r²SCAN+D4 run on tantalum triselenide [No. 11], metal: Li, role: anode finished: average discharge voltage to a 0.05 V cutoff vs. Li metal = 1.63 V, specific capacity for lithium down to 0.05 V = 385 mAh/g, volumetric change when discharged against lithium to a 0.05 V cut-off = 101 %